We ran r²SCAN on the Ga1 N1 O2 Zn2(100) surface (Cmc21, orthorhombic) (outermost layer ZnO, subsurface GaN) and found that its O surface-atom displacement along the outward normal, referenced to the slab center is -0.03 Å and its Zn surface-atom displacement along the outward normal, referenced to the slab center is -0.24 Å.
When the B2 Ru3 Y1(10-10) surface (P6/mmm, hexagonal) (outermost layer B, subsurface 2 Ru) is calculated with r²SCAN, the WF is 5.25 eV.
When an Al-on-Tb antisite (Al(Tb)) in Al1 Se5 Sr2 Tb1 (Cmc21, orthorhombic) is calculated with r2SCAN+rVV10 with HSE06 band edges, the photoluminescence linewidth at room temperature for recombination of a conduction-band electron with the defect in charge state +1 is 0.48 eV.
We ran r²SCAN on the (103) surface of Ba4Mo3O10 (I4/mmm) (ending in O over MoO, O, BaO, MoO and O) and found that its WF is 3.11 eV.
We ran r²SCAN on the B2 Ce1 Ru2(001) surface (Fddd, orthorhombic) (outermost layer Ru, subsurface CeB2) and found that its WF is 3.34 eV.
We ran r²SCAN on the Ta1 V4 W1(111) surface (F-43m, cubic) (outermost layer 3 V, subsurface W and, on the other side, outermost layer Ta, subsurface V) and found that its avg. surface energy γ_s is 3.36 J m⁻² and its azimuthally averaged mean surface stress (tensile > 0) is 3.3 N/m.
We ran DD-RSH-CAM on Cl on O's site in PdSeO3 (C2/m) (site 4i at 0.11 0 0.87) and found that its E(+1/0) - E_VBM is 2.06 eV and its E_CBM - E(+1/0) is 1.67 eV.
We ran r²SCAN on the K2 O2 Pb1(01-1) surface (P-1, triclinic) (outermost layer 2 K, subsurface K2PbO3) and found that its specific surface energy is 0.16 J m⁻².
When a Te vacancy defect (Vac(Te)) in Ac1 Ag1 Ca1 Te3 (P21/m, monoclinic) (crystallographic site 2e, x/a = 0.75, y/b = 0.25, z/c = 0.99) is calculated with HSE06 (remark: further charges may be stable), the E(+2/+1) - E_VBM is 0.63 eV, the E_CBM - E(+2/+1) is 0.85 eV, the E(+1/0) - E_VBM is 0.74 eV and the E_CBM - E(+1/0) is 0.73 eV.
We ran r²SCAN on the (100) surface of Sc3In2Ga (P4/mmm) (ending in half a plane of In2Ga over 3 Sc) and found that its WF is 3.94 eV.
When the Co2 O8 P2 Sr1(001) surface (P-1, triclinic) (outermost layer O, subsurface Co, from the bulk band edges) is calculated with HSE06, the EA is 3.62 eV.
When the Au4 V1(101) surface (I4/m, tetragonal) (outermost layer Au, subsurface Au and V) is calculated with r²SCAN, the Au surface-atom displacement along the outward normal, referenced to the slab center is -0.07 Å.